We ran N12 on Zn₂HfTiO₆ (zinc hafnium titanium oxide) (space group R3) and found that its hole mass (harmonic mean over directions) is 2.186 m_e.

When CsCaCuSe₂ (cesium calcium copper selenide) (space group Cmme) is calculated with HSE06 hybrid DFT, the density is 3.788 g/cm³, the mean distance to the nearest neighbour is 2.673 Å, the lattice constant a is 7.551 Å, the lattice constant b is 15.77 Å, the lattice constant c is 5.809 Å and the mean distance from the Ca site to its 4 nearest neighbours is 2.869 Å.

We ran LAK on SnTi₂O (tin titanium oxide) (space group Cmmm) and found that its volume is 16.4 Å³/atom.

When intermetallic V₂Sn (space group I4/mmm) ((100) biaxial strain, ε∥ = +2%, ε⊥ = 0) is calculated with PBEsol+DMFT, the largest lasting moment of a d shell in the paramagnet is 0.247 μB, the largest instantaneous moment of a d shell is 1.948 μB and the mass enhancement of the quasiparticles is 1.375.

We ran r2SCAN meta-GGA on TiMo₂TaSi₄ (titanium molybdenum tantalum silicide) (space group Pmm2) (uniaxial strain ∥ [010]: +1.5%) and found that its lowest optical phonon at the zone centre (negative if imaginary) is 71.76 cm⁻¹.

We ran r2SCAN meta-GGA on RbZn₄P₃ (rubidium zinc phosphide) (space group R-3m) and found that its calculated smallest direct gap is 0.928 eV.

We ran LAK on NbCdI₄ (niobium cadmium iodide) (space group C2/m) (remark: doubtful: it includes the strain energy of another functional's geometry) and found that its energy of formation is -0.60 eV/atom.

When Ca2 Ge1 Ru4 Si3 Sr2 (space group I4mm) is calculated with DFT (PBEsol), the bulk modulus is 56 GPa.